Q: What does DFT (PBEsol) give for an isolated Co adatom on Ru(10-10) (remark: the same calculation in r2SCAN+rVV10 missed its lab check on barriers)?
A: The activation energy for adatom hopping along the easiest direction is 0.412 eV and the hopping diffusion barrier along the second easiest direction is 1.052 eV.